At the r2SCAN+rVV10//rev-vdW-DF2 level, TiCpCl3 adsorbed on Si-terminated C54-TiSi2(111) precovered with 13.9 H per nm² (periodic surface cell of 1.36 square nanometres) (remark: the same calculation in rev-vdW-DF2 missed its lab check on clean surfaces; the surface itself rearranges; may include a further rebuilding of the surface) shows an adsorbate binding energy (negative = attractive) of -0.60 eV and a change in adsorption energy relative to the clean surface (positive = weaker binding) of -0.01 eV.
According to ωB97M-V//ωB97X-D3(BJ), the reactant complex of the gas-phase oxidative addition WCp2 + HF → WHCp2F (triplet) (remark: not checked against measurements; strong spin-orbit coupling is left out) has a ΔH_298 with respect to the isolated reactants of -31.9 kJ/mol.